Computed values

Compound, Case, Method, Remark, Result
"model native oxide of Mo: a-MoO3, 4.1 OH nm⁻²", "trichloro(cyclopentadienyl)hafnium adsorbed, 1.46 nm² supercell, gas pressure 10 Pa", transition-state theory on r²SCAN+rVV10, not checked against measurements; one patch of a glass that a learned potential made, "log10 of the equilibrium fractional coverage by the intact molecule, ignoring reactions (250 °C) -4.3"
clean (0001) facet of Ru, "HfCl4 adsorbed on a full inhibitor layer of acetylacetone (enol) (bound by Hacac → C5H7O2* + ½ H2; 2.5 per nm²), 1.57 nm² supercell, gas pressure 10 Pa", transition-state theory on optB88-vdW//r²SCAN+rVV10, not checked against measurements; with estimated vibrations, "log10 of the equilibrium fractional coverage by the intact molecule, ignoring reactions (250 °C) -1.9"
amorphous Al2O3 with 7.2 OH per nm², "SiHCl3 adsorbed, 1.11 nm² cell, gas at 10 Pa", transition-state theory on r²SCAN+rVV10, not checked against measurements; includes a surface proton's move; one patch of a glass that a learned potential made; the slab has a lower form, "log10 of the equilibrium fractional coverage by the intact molecule, ignoring reactions (250 °C) -4.7"
clean (110) facet of W, "(benzene)(1,3-cyclohexadiene)ruthenium adsorbed, 1.13 nm² supercell, gas pressure 10 Pa", transition-state theory on optB88-vdW//r²SCAN+rVV10, not checked against measurements; crowded by its periodic images; the adsorbed molecule has a nearly broken bond, "log10 of the equilibrium fractional coverage by the intact molecule, ignoring reactions (250 °C) 0.0"
O-terminated TiN(111) with 1 ML O on the sites of the next N layer and H on 1/3 of the O atoms, "dicarbonyl(cyclopentadienyl)(ethyl)ruthenium adsorbed, 0.93 nm² supercell, gas pressure 10 Pa", transition-state theory on rev-vdW-DF2//r²SCAN+rVV10, not checked against measurements, "log10 of the equilibrium fractional coverage by the intact molecule, ignoring reactions (250 °C) -7.5"
amorphous TiO2 surface bearing 4.1 OH groups per nm², "MoCl5 adsorbed on a full inhibitor layer of bis(dimethylamino)dimethylsilane (bound by SiMe2(NMe2)2 + H* → SiC4H12N* + C2H7N; 2.0 per nm²), 1.46 nm² supercell, gas pressure 10 Pa", transition-state theory on optB88-vdW//r²SCAN+rVV10, "not checked against measurements; one patch of a glass that a learned potential made; the adsorbed precursor is ionized, so this holds only at about one per cell; with estimated vibrations", "log10 of the equilibrium fractional coverage by the intact molecule, ignoring reactions (400 °C) -5.9"
bare Mo(110), "GaCl3 adsorbed on a full inhibitor layer of (dimethylamino)trimethylsilane (bound by SiMe3(NMe2) → SiC5H14N* + ½ H2; 2.0 per nm²), 1.54 nm² cell, gas at 10 Pa", transition-state theory on rev-vdW-DF2//r²SCAN+rVV10, not checked against measurements; with estimated vibrations, "log10 of the equilibrium fractional coverage by the intact molecule, ignoring reactions (250 °C) 0.0"
amorphous SiO2 surface bearing 4.1 OH groups per nm², "(cyclopentadienyl)tris(dimethylamido)hafnium adsorbed on a full inhibitor layer of (dimethylamino)trimethylsilane (bound by SiMe3(NMe2) + H* → SiC3H9* + C2H7N; 2.8 per nm²), 1.45 nm² supercell, gas pressure 10 Pa", transition-state theory on r²SCAN+rVV10, not checked against measurements; one patch of a glass that a learned potential made; the slab has a lower form; with estimated vibrations, "log10 of the equilibrium fractional coverage by the intact molecule, ignoring reactions (250 °C) -10.0"